DFT results

Formula	Case	Functional	Remark	Result
gas-phase electron-impact dissociative ionization SiCl3I + e⁻ → I⁺ + SiCl3 + 2e⁻	-	r²SCAN-D4//ωB97X-D3(BJ)	not checked against measurements	thermochemical threshold at 0 K 13.34 eV
porous organosilicate glass (SiCOH) with two methyl groups to three Si (modelled as Si27C18O45H54)	one Cl2 molecule	PBE0-D3(BJ) on r²SCAN+rVV10 geometries	not checked against measurements; the glass is a bond-switching model; for the intact gas, which may also react with the glass	E_sol (most stable site, vs. free gas, < 0 if bound, median of 5 cells) -0.42 eV
gaseous TaCl4(PH3)	name: tetrachloro(phosphine)tantalum	ωB97M-V//ωB97X-D3(BJ)	not checked against measurements	adiabatic electron affinity (EA_a) 2.02 eV
CH3I adsorbed on Al/Ir-terminated IrAl(110)	-	RPBE//rev-vdW-DF2	the same calculation in rev-vdW-DF2 missed its lab check	adsorption energy E_ads (negative = bound) -0.26 eV; formation energy referenced to gas-phase CH4, HI and H2 0.48 eV
dissociation of adsorbed IrO(CH2CHCHCH2) into adsorbed Ir(CH2CHCHCH2) and O on Ir(211)	-	optB88-vdW//rev-vdW-DF2	this method puts whole depositions too far uphill	reaction energy with each species adsorbed separately -0.63 eV
polar orthorhombic (Pca21) Hf0.5Zr0.5O2 with Al on 6.25% of the cation sites and compensating vacancies on 1.56% of the O sites	(001) film at -2% biaxial strain, one quasi-random Hf15Zr15Al2O63 cell, uniform polarization reversal through the tetragonal structure	GGA-PBEsol	not checked against measurements	barrier height for polarization switching 55.6 meV per formula unit; ΔE between final and initial polarization states, E_final − E_initial, with dopants kept on their original sites 39.2 meV per formula unit; Ps along c (ΔP/2) 52.1 μC/cm2
low-cristobalite SiO2 (101) facet terminated by single silanols at 4.9/nm²	surface O atom (bonded to Si, and to Hf of the adsorbate; 0.3 Å below the adsorbate-free surface's top heavy atom) beside the adsorbed product of the step O-HfCl3* + H2Se → O-HfCl2(SeH)* + HCl (earlier: HfCl4 binds at O-H and loses Cl as HCl), adsorbed at a surface density of 0.61 × 10¹⁴ per cm²	r²SCAN on r²SCAN+rVV10 geometries	the product may have lower forms	ground-state Bader charge of O -1.43 e; O Bader charge (core-hole state, incl. hole charge) -0.82 e
low-density non-crystalline InGaZnO4 (mass density 4.75 g/cm³)	O atom (bonded to 2 In and 1 Zn; 3.24 Å from the defect) at interstitial H (charge -1; as H on metal; nearest metals Ga at 1.6 Å, In at 2.2 Å, Zn at 3.5 Å, Zn at 3.8 Å and In at 4.0 Å)	LAK on r²SCAN geometries	such values missed their lab check; a learned potential made the glass; usually not the lowest form at this charge	NQCC C_Q for ¹⁷O 3.74 MHz